r2SCAN gives Ba$_{3}$Ag$_{3}$In$_{8}$ in Immm, #71 a width of the hyperbolic frequency range of 0.00 eV and an average interband dielectric loss factor ε″ over the 800–2500 nm band of 37.